First-principles data

Task: estimate the r²SCAN result for the 99Ru Mössbauer resonance in TiFeRuSi (titanium iron ruthenium silicide) (F-43m).
Answer: isomer shift at Ru nuclei with respect to a metallic Ru absorber -0.22 mm/s and Mössbauer quadrupole coupling of ruthenium 0.00 mm/s